Calculations on Cu2GaAlSe4 (I-4) (uniaxially strained by -1.5% along [100]) with DFT-PBEsol yield a volume of 21.4 Å³/atom.